{"compound": "Rh2TaZn", "space_group": "I4/mmm, No. 139", "system": "(100) facet, film thickness 4.1 Å", "method": "HSE06 hybrid DFT", "calculated bandgap [eV]": 0.00}
{"compound": "Se6TlU2", "space_group": "Immm, No. 71", "method": "HISS", "calculated bandgap [eV]": 0.00}
{"compound": "Cu3Pt", "space_group": "I4/mmm, No. 139", "system": "(100) facet, film thickness 3.7 Å", "method": "DFT (PBEsol)", "calculated bandgap [eV]": 0.00, "experiment": "bulk Cu3Pt (disordered fcc (A1), Fm-3m): band gap 0 eV (metallic, no gap)"}
{"compound": "CoSc3Zn2", "space_group": "P4/mmm, No. 123", "system": "(110) facet, film thickness 9.0 Å", "method": "HISS", "calculated bandgap [eV]": 0.00}
{"compound": "copper germanide", "space_group": "P63/mmc, No. 194", "method": "HSE12s", "calculated bandgap [eV]": 0.00}
{"compound": "O3SSi2", "space_group": "C2, No. 5", "method": "AM05", "calculated bandgap [eV]": 4.72}
{"compound": "Ga2InP3", "space_group": "C2, No. 5", "system": "(100) facet, film thickness 5.9 Å", "method": "HSE06 hybrid DFT", "calculated bandgap [eV]": 1.21}
{"compound": "As2Ga2InSb", "space_group": "I-4m2, No. 119", "system": "(100) facet, film thickness 8.4 Å", "method": "DFT (PBEsol)", "calculated bandgap [eV]": 0.57}
{"compound": "F6NaRe", "space_group": "Fm-3m, No. 225", "system": "(001) facet, film thickness 4.2 Å", "method": "HSE06 hybrid DFT", "remark": "doubtful", "calculated bandgap [eV]": 1.94}
{"compound": "PtNi2", "space_group": "C2/m", "system": "(010) surface, 5.5 Å film", "method": "DFT (PBEsol)", "calculated bandgap [eV]": 0.00}
{"compound": "In3PdRu2Sc3", "space_group": "P-62m, No. 189", "system": "(10-10) facet, film thickness 13.2 Å", "method": "HSE06 hybrid DFT", "calculated bandgap [eV]": 0.00}
{"compound": "NbS6Sn2", "space_group": "R-3, No. 148", "system": "two-dimensional structure, N = 2 layers", "method": "r2SCAN meta-GGA", "calculated bandgap [eV]": 0.00}